Computed values

compound	space group	system	functional	remark	computed widest gap near the Fermi level [eV]	computed gap between filled and empty levels [eV]	experiment
Rb$_3$NaRu$_2$O$_8$	P$\bar{3}$m1, no. 164	Cl-for-O substitution (2-fold site), 1 out of 24	RS-DDH	doubtful	3.709	3.709	-
SiO$_2$	Ibam, no. 72	Se-for-O substitution (site 1 of 2), 1 out of 36	PBEsol+D3(BJ)	-	4.410	4.410	undoped SiO2 (amorphous, fused silica): band gap 8.9 eV